Measurements on ZrS2 (P-3m1) find a density of 3.82 g/cm³ (pycnometry) and a cohesive energy of 5.98 eV per atom (heats of formation). At the r²SCAN+rVV10 level, 1T-ZrS2 [P-3m1] shows a density of 3.76 g/cm³, an energy above competing phases of -55 meV/atom and a cohesive energy of 5.84 eV/atom.
According to r²SCAN+rVV10, In4Se [I4/m] has a density of 7.03 g/cm³, an energy above competing phases of 115 meV/atom, a cohesive energy of 2.80 eV/atom and a states at Fermi level of 0.38 per eV per atom.